DFT results

1. CaBe2Ge2-type YIr2Si2, compare: structure: RPBE against the same structure DFT-RPBE total energy minus that of the lower structure reported for this attempt 20 meV atom⁻¹
2. Ba3Bi2TeO9 in C2: HSE06 with spin-orbit coupling HSE06+SOC band gap 1.76 eV, VBM spin splitting (HSE06) 87 meV, HSE06 valence-band-edge Rashba constant 0.30 eV Å, HSE06 VB-edge uniaxial spin fraction 69 %, HSE06 overall share of valence-band-edge spins along a single axis 69 %, conduction-band-edge spin splitting calculated with HSE06 10 meV
3. CsNa2Br3 in Immm: r2SCAN+rVV10 formation enthalpy -1.9 eV atom⁻¹
4. Li4Cu6PS5 in P-6m2: r2SCAN meta-GGA atomic volume 16 Å3/atom